Calculated properties

Crystal & Symmetry & Method & Result \\
\hline
rhombohedral Na$_3$AsO$_3$S & R3c, No. 161 & r²SCAN & d$_{NN}$(As–O) 1.69 angstrom; d$_{NN}$(As–S) 2.18 angstrom; d$_{NN}$(Na–O) 2.34 angstrom \\
rhombohedral Rb$_4$La$_3$SbS$_8$ & R$\bar{3}$m, No. 166 & r2SCAN+rVV10 & d$_{NN}$(Sb–S) 2.82 angstrom; d$_{NN}$(La–S) 2.89 angstrom; d$_{NN}$(Rb–S) 3.33 angstrom \\